First-principles data

HSE06 predicts that As₄LaPd₄Sr₃ [C2/m] has a calculated band gap of 0.00 eV.